Calculated properties

optB88-vdW//r²SCAN+rVV10 gives a full inhibitor layer of trichloro(propyl)silane (bound by Si(nPr)Cl3 + H* → SiC3H7Cl2* + HCl) on non-crystalline Al2O3 with 7.2 surface OH groups per square nanometer (1.11 nm² cell, 2.7 molecules per nm²) (remark: r2SCAN+rVV10 missed its lab check on layers' densities and losses; one patch of a glass that a learned potential made; the slab has a lower form) a mean reaction energy per molecule of -1.08 eV and a reaction energy of putting back the most weakly held molecule of -1.06 eV.